Computed values

O_i in the interfacial region of HfO<sub>2</sub> on Ge(001), 1.1 Å into the Ge from interface 1, the upper (001) face of Ge against HfO2, bonded to 2 Ge at charge +2, bonded to 1 Ge + 1 Hf at charge -2 | hybrid DFT (HSE06) (remark: one site in one model) | integrated spin density in charge state 0: 0.00 μ_B | O–Ge bond length, the shortest bond of the O atom, in charge state 0: 1.758 angstrom | q<sub>IAO</sub>(O), charge state 0: -0.83 e
an O vacancy near the interface of amorphous Al2O3 on SnO(001), 0.8 Å into the amorphous Al2O3 from interface 2, at a site bonded to 2 Al | HSE06+D3(BJ) (remark: one site in one model) | integrated spin density in charge state 0: 0.00 μ_B | shortest Al-Al distance across the vacancy in charge state 0: 2.73 angstrom
O on C's site with added H near the interface of nitrided SiO2 on the polar faces of 4H-SiC, 3.3 Å into the 4H-SiC from interface 1, the Si face, (0001), of 4H-SiC against nitrided SiO2 | hybrid DFT (HSE06) (remark: one site in one model) | integrated spin density in charge state -1: 0.00 μ_B
interstitial O near the amorphous-SiO<sub>2</sub>-on-amorphous-InGaZnO<sub>4</sub> interface (model 2), 0.4 Å into the amorphous SiO2 from interface 2, bonded to 2 O at charge +2, bonded to 1 Si + 2 Zn at charge -2 | hybrid DFT (HSE06) (remark: one site in one model) | integrated spin density in charge state 0: 0.00 μ_B | d<sub>min</sub> of the O atom (bond to O, q = 0): 1.455 angstrom | q<sub>IAO</sub>(O), charge state 0: -0.61 e
Pt on Si's site near the interface of pseudomorphic Si0.75Ge0.25 on Si(001), 2.1 Å into the Si0.75Ge0.25 from interface 1, at a site bonded to 4 Si | hybrid DFT (HSE06) (remark: one site in one model) | integrated spin density in charge state -2: 0.00 μ_B | Pt–Si bond length, the shortest bond of the Pt atom, in charge state -2: 2.304 angstrom | q<sub>IAO</sub>(Pt), charge state -2: 0.24 e
Ge dangling bond (backed by two Si and one Ge) with added OH near the interface of SiO2 on relaxed Si0.5Ge0.5(001), 0.5 Å into the Si0.5Ge0.5 from interface 2 | hybrid DFT (HSE06) (remark: one site in one model; the passivant doesn't stay bonded at the defect; the defect moves or rebonds away from this site; its rebonding leaves an atom further out short of a bond) | integrated spin density in charge state -2: 0.00 μ_B
Al<sub>2</sub>SiO<sub>5</sub>/GaN(0001) interface with a nearby nitrogen vacancy, 6.2 Å into the GaN from interface 2, the N face, (000-1), of GaN against Al2SiO5, at a site bonded to 4 Ga | hybrid DFT (HSE06) (remark: one site in one model) | integrated spin density in charge state 0: 1 μ_B | shortest Ga-Ga distance across the vacancy in charge state 0: 2.84 angstrom | maximum Hirshfeld spin moment on a single atom (Ga), charge state 0: 0.15 μ_B
Si vacancy near the interface in a HfO<sub>2</sub>/SiO<sub>2</sub>/Si(110) stack, 2.8 Å into the Si from interface 1, the upper (110) face of Si against SiO2, at a site bonded to 4 Si | hybrid DFT (HSE06) (remark: one site in one model) | integrated spin density in charge state 0: 0.00 μ_B | shortest Si-Si distance across the vacancy in charge state 0: 2.45 angstrom
O-deficient site (V_O) with 2 H added, close to the monoclinic HfO<sub>2</sub>(001)/a-SiO<sub>2</sub> interface, 5.9 Å into the monoclinic HfO2 from interface 1 | hybrid DFT (HSE06) (remark: one site in one model; its depth differs with its charge) | integrated spin density in charge state 0: 0.00 μ_B
V_N + 2H defect close to the interface of Si<sub>3</sub>N<sub>4</sub> on the polar faces of Al<sub>0.25</sub>Ga<sub>0.75</sub>N, 1.2 Å into the amorphous Si3N4 from interface 1, the metal face, (0001), of Al0.25Ga0.75N against Si3N4 | hybrid DFT (HSE06) (remark: one site in one model) | integrated spin density in charge state +2: 1 μ_B | maximum Hirshfeld spin moment on a single atom (Si), charge state +2: 0.36 μ_B
F_i in the interfacial region of Si<sub>4</sub>O<sub>5</sub>N<sub>2</sub> on Si(001), 0.6 Å into the amorphous Si4O5N2 from interface 2, bonded to 1 Si at charge +1, bonded to 1 Si at charge -1 | hybrid DFT (HSE06) (remark: one site in one model; the defect moves or rebonds away from this site) | integrated spin density in charge state -1: 0.00 μ_B | F–Si bond length, the shortest bond of the F atom, in charge state -1: 1.662 angstrom | q<sub>IAO</sub>(F), charge state -1: -0.57 e
a regular O atom (as a self-trapping site) near the interface of amorphous Al2O3 on amorphous InGa3Zn2O8, 3.8 Å into the amorphous Al2O3 from interface 2, at a site bonded to 2 Al | hybrid DFT (HSE06) (remark: one site in one model) | integrated spin density in charge state 0: 0.00 μ_B
one Se atom on free-standing monolayer h-BN with a four-atom hole (one N and its three neighbours), at the transition state for passing through | HSE06-D3(BJ) on r2SCAN+rVV10 geometries (remark: bonds of the sheet break open; the top is no saddle, but the path's highest minimum) | total magnetic moment: 0.00 μ_B | maximum magnitude of an atomic moment opposed to the main moment, PAW-sphere integrated: 0.57 μ_B | μ<sub>max</sub> (PAW sphere): 0.57 μ_B | theoretical zone-center energy gap in a periodic sheet of 68 atoms: 1.49 eV
carbon on the oxygen site with added hydrogen near the interface of a-HfO<sub>2</sub> on a-InGaZnO<sub>4</sub>, 0.9 Å into the amorphous InGaZnO4 from interface 1 | hybrid DFT (HSE06) (remark: one site in one model) | integrated spin density in charge state 0: 1 μ_B | maximum Hirshfeld spin moment on a single atom (C), charge state 0: 0.61 μ_B
one additional Co atom in an amorphous SiOₓ network with x = 1.5, charge 0, mean over cells | DFT (r2SCAN) (remark: the glass is a bond-switching model) | total magnetic moment at the transition state of migration: 1 μ_B | d<sub>NN</sub>(Co) at the migration transition state: 1.99 angstrom | E<sub>strain</sub> of the glass (transition state of migration): 0.55 eV
N on O's site with added H near the interface of amorphous HfO2 on amorphous InGaZn4O7, 2.7 Å into the amorphous InGaZn4O7 from interface 1 | hybrid DFT (HSE06) (remark: one site in one model; the passivant doesn't stay bonded at the defect; its depth differs with its charge) | integrated spin density in charge state +4: 0.00 μ_B
one carbon atom on suspended defect-free monolayer 1H-MoS<sub>2</sub>, at the transition state for passing through | rev-vdW-DF2 on r2SCAN+rVV10 geometries (remark: bonds of the sheet break open) | total magnetic moment: 2 μ_B
hydrogen interstitial near the heterointerface of an amorphous Y<sub>2</sub>O<sub>3</sub> film on amorphous SiO<sub>2</sub>, 2.0 Å into the amorphous SiO2 from interface 1, bonded to 1 O at charge +1, bonded to 1 Si at charge -1 | hybrid DFT (HSE06) (remark: one site in one model) | integrated spin density in charge state -1: 0.00 μ_B | H–Si bond length, the shortest bond of the H atom, in charge state -1: 1.484 angstrom | q<sub>IAO</sub>(H), charge state -1: -0.20 e
Cl added to a regular As-As bond near the interface of Al<sub>2</sub>O<sub>3</sub> on the As-terminated (001) face of In<sub>0.5</sub>Ga<sub>0.5</sub>As, 1.2 Å into the In0.5Ga0.5As from interface 1, the upper As-terminated (001) face of In0.5Ga0.5As against Al2O3 | hybrid DFT (HSE06) (remark: one site in one model; the passivant doesn't stay bonded at the defect) | integrated spin density in charge state -1: 0.00 μ_B | Cl–Al bond length, the shortest bond of the Cl atom, in charge state -1: 2.183 angstrom | q<sub>IAO</sub>(Cl), charge state -1: -0.30 e
F-decorated N dangling bond with two Si neighbours near the interface of Si<sub>3</sub>N<sub>4</sub> on the polar surfaces of GaN, 2.5 Å into the amorphous Si3N4 from interface 2, the N face, (000-1), of GaN against Si3N4 | hybrid DFT (HSE06) (remark: one site in one model; the passivant doesn't stay bonded at the defect; the defect moves or rebonds away from this site) | integrated spin density in charge state +2: 0.00 μ_B | F–Si bond length, the shortest bond of the F atom, in charge state +2: 1.594 angstrom | q<sub>IAO</sub>(F), charge state +2: -0.53 e
single arsenic vacancy near the interface of fully strained In<sub>0.5</sub>Ga<sub>0.5</sub>P on (001)-oriented GaAs, 4.9 Å into the GaAs from interface 1, at a site bonded to 4 Ga | hybrid DFT (HSE06) (remark: one site in one model; the defect moves or rebonds away from this site) | integrated spin density in charge state -2: 1 μ_B | shortest Ga-Ga distance across the vacancy in charge state -2: 2.47 angstrom | maximum Hirshfeld spin moment on a single atom (Ga), charge state -2: 0.19 μ_B
hydrogen interstitial near the heterointerface of an amorphous La<sub>2</sub>O<sub>3</sub> film on amorphous SiO<sub>2</sub>, 1.8 Å into the amorphous La2O3 from interface 2, bonded to 1 O at charge +1, bonded to 3 La at charge -1 | hybrid DFT (HSE06) (remark: one site in one model) | integrated spin density in charge state -1: 0.00 μ_B | H–La bond length, the shortest bond of the H atom, in charge state -1: 2.267 angstrom | q<sub>IAO</sub>(H), charge state -1: -0.25 e
an In vacancy near the interface of pseudomorphic In0.5Ga0.5As on InP(001), 3.7 Å into the InP from interface 1, at a site bonded to 4 P | hybrid DFT (HSE06) (remark: one site in one model) | integrated spin density in charge state -3: 0.00 μ_B | shortest P-P distance across the vacancy in charge state -3: 3.66 angstrom
As dangling bond (backed by two Ga and one As) with O in place of the As near the interface of Al2O3 on As-terminated GaAs(001), 1.2 Å into the GaAs from interface 2, the lower As-terminated (001) face of GaAs against Al2O3 | hybrid DFT (HSE06) (remark: one site in one model) | integrated spin density in charge state -2: 0.00 μ_B | O–Ga bond length, the shortest bond of the O atom, in charge state -2: 1.815 angstrom | q<sub>IAO</sub>(O), charge state -2: -0.80 e